Calculated properties

LDA run on tetragonal Mg2N2Zn (No. 139), -3.6% biaxial strain in (100), no Poisson relaxation finished: strain-induced change in total energy = 38.15 meV/atom, average in-plane stress (tensile positive) = -15.88 GPa
GFN1-xTB (tight binding) run on alpha-Ga2O3, -3.6% biaxial strain in (10-10), no Poisson relaxation finished: strain-induced change in total energy = 29.00 meV/atom, average in-plane stress (tensile positive) = -13.64 GPa
rigid-ion Morse (force field) run on rhombohedral O6Sc2SnZn (No. 146), +1% [0001] uniaxial strain finished: strain-induced change in total energy = 0.766 meV/atom, tension-positive uniaxial stress = 2.136 GPa
r²SCAN run on monoclinic Pb3S2Se (No. 15), (001) biaxial strain, ε = -1.6% finished: strain-induced change in total energy = 3.620 meV/atom, average in-plane stress (tensile positive) = -1.334 GPa